{"formula": "bare Co(0001) substrate", "case": "ordered monolayer of the carboxylic acid C11H5F17O2 (R-COOH → RCOO* + ½ H2, R = 1H,1H,2H,2H-perfluorodecyl), packing density 3.17 molecules/nm², 1 per supercell", "xc": "optB88-vdW on rev-vdW-DF2 geometries", "remark": "not checked against measurements; noisy by about 0.05 eV", "surface work function prior to functionalisation [eV]": 5.24}
{"formula": "bare Al(111)", "case": "ordered monolayer of the phosphonic acid C4H11O3P (R-PO(OH)2 → RPO3H* + ½ H2, R = butyl), 3.63 molecules per nm², 1 per cell", "xc": "BEEF-vdW on rev-vdW-DF2 geometries", "remark": "not checked against measurements", "surface work function prior to functionalisation [eV]": 4.29}
{"formula": "bare Ag(111) substrate", "case": "ordered monolayer of the thiol C11H25NS (R-SH → RS* + ½ H2, R = 11-aminoundecyl), packing density 4.63 molecules/nm², 1 per supercell", "xc": "rev-vdW-DF2", "remark": "not checked against measurements", "surface work function prior to functionalisation [eV]": 4.77}
{"formula": "bare Ir(111) substrate", "case": "ordered monolayer of the carboxylic acid C13H26O2 (R-COOH → RCOO* + ½ H2, R = dodecyl), packing density 4.49 molecules/nm², 2 per supercell", "xc": "BEEF-vdW on rev-vdW-DF2 geometries", "remark": "not checked against measurements", "surface work function prior to functionalisation [eV]": 5.72}
{"formula": "pristine (110) face of RuAl", "case": "ordered monolayer of the phosphonic acid C11H25O4P (R-PO(OH)2 → RPO3H* + ½ H2, R = 11-hydroxyundecyl), packing density 3.19 molecules/nm², 2 per supercell", "xc": "optB88-vdW on rev-vdW-DF2 geometries", "remark": "not checked against measurements; r2SCAN+rVV10's magnetism here may be an artefact; noisy by about 0.05 eV", "surface work function prior to functionalisation [eV]": 4.92}
{"formula": "bare Ta(110) substrate", "case": "ordered monolayer of the carboxylic acid C12H22O2 (R-COOH → RCOO* + ½ H2, R = undec-10-enyl), packing density 5.21 molecules/nm², 2 per supercell", "xc": "rev-vdW-DF2", "remark": "not checked against measurements", "surface work function prior to functionalisation [eV]": 5.02}
{"formula": "bare Cu(110) substrate", "case": "ordered monolayer of the phosphonic acid C6H7O3P (R-PO(OH)2 → RPO3H* + ½ H2, R = phenyl), packing density 4.46 molecules/nm², 2 per supercell", "xc": "optB88-vdW on rev-vdW-DF2 geometries", "remark": "not checked against measurements; noisy by about 0.05 eV", "surface work function prior to functionalisation [eV]": 4.74}
{"formula": "pristine (110) face of NiAl", "case": "ordered monolayer of the alkyne C20H38 (R-C≡CH → RCC* + ½ H2, R = octadecyl), packing density 3.46 molecules/nm², 2 per supercell", "xc": "optB88-vdW on rev-vdW-DF2 geometries", "remark": "not checked against measurements; noisy by about 0.05 eV", "surface work function prior to functionalisation [eV]": 4.90}
{"formula": "bare TiN(100)", "case": "ordered monolayer of the sulfonic acid C10H5F17O3S (R-SO3H → RSO3* + ½ H2, R = 1H,1H,2H,2H-perfluorodecyl), 3.74 molecules per nm², 2 per cell", "xc": "optB88-vdW on rev-vdW-DF2 geometries", "remark": "not checked against measurements; noisy by about 0.05 eV", "surface work function prior to functionalisation [eV]": 3.19}
{"formula": "bare Rh(111) substrate", "case": "ordered monolayer of the phosphonic acid C11H23O3P (R-PO(OH)2 → RPO3H* + ½ H2, R = undec-10-enyl), packing density 3.22 molecules/nm², 1 per supercell", "xc": "optB88-vdW on rev-vdW-DF2 geometries", "remark": "not checked against measurements; noisy by about 0.05 eV", "surface work function prior to functionalisation [eV]": 5.47}
{"formula": "bare Nb(110)", "case": "ordered monolayer of the amine C4H11N (R-NH2 → RNH2*, R = butyl), 4.34 molecules per nm², 1 per cell", "xc": "optB88-vdW on rev-vdW-DF2 geometries", "remark": "not checked against measurements; noisy by about 0.05 eV", "surface work function prior to functionalisation [eV]": 4.71}
{"formula": "bare Pt(111) substrate", "case": "ordered monolayer of the phosphonic acid C12H27O3P (R-PO(OH)2 → RPO3H* + ½ H2, R = dodecyl), packing density 5 molecules/nm², 1 per supercell", "xc": "optB88-vdW on rev-vdW-DF2 geometries", "remark": "not checked against measurements; noisy by about 0.05 eV", "surface work function prior to functionalisation [eV]": 5.99}
{"formula": "bare θ-TaN(0001), ending in Ta", "case": "ordered monolayer of the carboxylic acid C5H10O2 (R-COOH → RCOO* + ½ H2, R = butyl), 3.84 molecules per nm², 2 per cell", "xc": "BEEF-vdW on rev-vdW-DF2 geometries", "remark": "not checked against measurements", "surface work function prior to functionalisation [eV]": 5.25}
{"formula": "bare Ni(111)", "case": "ordered monolayer of the phosphonic acid C11H23O3P (R-PO(OH)2 → RPO3H* + ½ H2, R = undec-10-enyl), 4.81 molecules per nm², 1 per cell", "xc": "optB88-vdW on rev-vdW-DF2 geometries", "remark": "not checked against measurements; noisy by about 0.05 eV", "surface work function prior to functionalisation [eV]": 5.39}
{"formula": "pristine (110) face of RuO₂", "case": "ordered monolayer of the amine C4H11N (R-NH2 → RNH2*, R = butyl), packing density 2.55 molecules/nm², 1 per supercell", "xc": "rev-vdW-DF2", "remark": "not checked against measurements; r2SCAN+rVV10's magnetism here may be an artefact", "surface work function prior to functionalisation [eV]": 5.67}